Calculated properties

bare bixbyite Y2O3(111) surface, reaction YCl3(N2H4)* + N2H4(g) → YCl3(N2H4)2* at a top Y atom (originally bonded to 5 O), simulation cell with a 1.94 nm² cross-section parallel to the surface by RPBE//r2SCAN+rVV10 (remark: not checked against measurements; a state may be metastable) -> reaction energy for uptake of the ligand -0.53 eV
aqueous cleavage of the Si-O bond of Si-OH at a corner of the cube Si8O12, whose other corners bear H (a cluster model of SiO2) by HF, associative pathway, 3 additional explicit waters, etchant concentration 1 mol/L by r2SCAN-D4/SMD//B3LYP-D4 (remark: this method missed its lab check) -> ΔG‡ at 25 °C (maximum rise in G from the reactants or any prior minimum) 53.2 kJ mol⁻¹, base-10 logarithm of the per-bond Eyring rate in s⁻¹ at 25 °C and an etchant concentration of 1 mol L⁻¹ 3.5
reaction Ir(CH3C(O)CHC(CH2)O)(acac)* → Ir(acac)* + CH3C(O)CHC(CH2)O* on Si-terminated IrSi(011) (axes b < a < c), acac: acetylacetonate by rev-vdW-DF2 (remark: the barrier may be far too high, as the path may not begin at the reactant's lowest pose) -> Ir–O distance in the transition state, breaking bond 2.89 angstrom, absolute value of the transition-state imaginary frequency, frozen slab 86 1/cm, Q_ads^TS (Bader, net) -2.59 e
SiH(SiH3)F-H + F⁻ (aqueous Si-H cleavage, Si cluster model), associative pathway, 3 additional explicit waters, etchant concentration 1 mol/L by DLPNO-CCSD(T)/CBS//B3LYP-D4 plus ωB97M-V/SMD solvation (remark: this method missed its lab check) -> ΔG‡ at 25 °C (maximum rise in G from the reactants or any prior minimum) 98.9 kJ mol⁻¹, base-10 logarithm of the per-bond Eyring rate in s⁻¹ at 25 °C and an etchant concentration of 1 mol L⁻¹ -4.5
gaseous cyclo[C(CO)CHCHCHCH], 10 Pa in 100 Pa N2 by unimolecular rate theory on PBE0-D3(BJ) (remark: the same calculation in ωB97M-V missed its lab check on main-group rates; faster routes may be missing; the fastest channel needs a change of spin, so may be far slower) -> upper bound on the total one-step unimolecular decomposition rate constant, as log10(k/s⁻¹), at 100 °C -27.0, upper bound on the total one-step unimolecular decomposition rate constant, as log10(k/s⁻¹), at 200 °C -17.4, upper bound on the total one-step unimolecular decomposition rate constant, as log10(k/s⁻¹), at 300 °C -11.1, upper bound on the total one-step unimolecular decomposition rate constant, as log10(k/s⁻¹), at 400 °C -6.7, T at which k_uni,max = 0.01 s⁻¹ (upper bound, all one-step unimolecular decomposition channels) 560 °C
three-step thermal ALD of Mo on the Mo(110) surface with sequential Mo(C6H6)(CO)3, HI and H2 exposures, doses: 10 Pa for 2 s then 100 Pa for 10 s then 100 Pa for 10 s, with 5 s purges by a mean-field microkinetic model on rev-vdW-DF2 (worse than guessing on published processes) (remark: this model missed its lab check; the model has no sink for the precursor's carbon, so any that stays limits growth; by-products leave only because the model's crowding weakens their binding; self-limited growth, with solid MoC favoured; the precursor alone deposits more if its residues can form a compound) -> net per-cycle Mo growth at 400 °C 0.50 atoms/nm²
4H-SiC, S atom occupying a C lattice site neighboring a vanadium atom occupying a Si lattice site, 4H polytype, charge 0, spin 3/2, on the quasi-cubic site of C and the quasi-cubic site of Si, about Cs symmetry, nucleus: Si with 4 C at 1.81 to 1.91 Å, 3.2 Å from the atom with the most spin, mean of 2 alike by DFT-HSE06 (remark: the isotropic part lacks core polarization) -> ²⁹Si isotropic hf coupling (Axx + Ayy + Azz)/3 -19.5 MHz, ²⁹Si anisotropic hyperfine parameter b (with A∥ = a + 2b) -0.58 MHz
aqueous-phase reaction of HF2⁻ with Si(SiH3)F2-SiH3 (Si cluster model) that breaks the Si-Si bond, associative pathway, 2 additional explicit waters, etchant concentration 1 mol/L by LC-ωPBE-D3(BJ)/SMD//B3LYP-D4 (remark: this method missed its lab check) -> ΔG‡ at 25 °C (maximum rise in G from the reactants or any prior minimum) 77.6 kJ mol⁻¹, base-10 logarithm of the per-bond Eyring rate in s⁻¹ at 25 °C and an etchant concentration of 1 mol L⁻¹ -0.8